A hydrogen–yttrium defect pair (H_i–Y_Al) in alpha-Al2O3 (q = 0, S = 1/2, approximately C1 symmetry) was studied in r2SCAN on HSE06 geometries (remark: this charge is never the stable one), where its sum of Al atomic spin populations equals 0.02 electrons, its sum of H atomic spin populations equals 0.66 electrons, its sum of O atomic spin populations equals 0.33 electrons and its sum of Y atomic spin populations equals 0.00 electrons.